{"formula": "Y4C2SbAs", "sg": "P-6m2", "xc": "LAK", "remark": "doubtful: it includes the strain energy of another functional's geometry", "formation energy per atom [eV per atom]": -0.8}